Calculated properties

crystal & space group & theory & remark & bulk modulus [GPa] \\
\hline
WIrCo2 & Cmcm & GGA-PBEsol & - & 329 \\
WRuNi2 & I-4m2 & GGA-PBEsol & - & 294 \\
Au$_{2}$Se$_{4}$SiZn & Pmn2$_{1}$ & PET-OMat-S+D3(BJ) (machine-learned potential) & - & 39 \\
Co$_{2}$NbSi$_{4}$Ta$_{3}$ & C2 & GGA-PBEsol & doubtful: it relaxed to a cell whose proportions differ from the given one's by over 8% & 234 \\
BaMg$_{2}$S$_{3}$ & Immm & GGA-PBEsol & - & 58 \\
Co$_{3}$Fe$_{6}$Ni$_{3}$Pt$_{2}$ & Amm2 & EAM (force field) & - & 189 \\
N$_{5}$Nb$_{3}$Ti$_{2}$ & I4/mmm & SevenNet-0 (machine-learned potential) & - & 281 \\
Au8Ag3In2 & Cmmm & r²SCAN & - & 107 \\